First-principles data

Crystal & Space group & System & Theory & Remark & Formation energy E$_{f}$ [eV] \\
\hline
Nb2MoCrN4 & C2/m & neutral N interstitial, 32-atom cell, from the pure elements & DFT-HSE06 & doubtful: it includes the strain energy of another functional's geometry & 2.53 \\